[AM05] ordered SrTe0.5Se2.5 (space group Cmm2, no. 35): hole conductivity effective mass (directional harmonic mean) = 0.426 m_e, mixing energy relative to SrTe3 and SrSe3 in the P-421m structure = -34.88 meV atom⁻¹
[rVV10] HfSn2S2Se4 (space group C2/m, no. 12), 2D sheet, 1-layer (remark: doubtful: the gap is so narrow that the bands may be inverted): hole conductivity effective mass (directional harmonic mean) = 0.273 m_e
[optB88-vdW] Y2CBr2 (space group R-3m, no. 166) (remark: doubtful): hole conductivity effective mass (directional harmonic mean) = 0.893 m_e
[rev-vdW-DF2] AgNCO (space group P2_1/m, no. 11): hole conductivity effective mass (directional harmonic mean) = 1.493 m_e, Hill-averaged shear modulus G_H = 6.04 GPa, VRH-averaged elastic modulus E = 16.27 GPa, ν (Hill average) = 0.347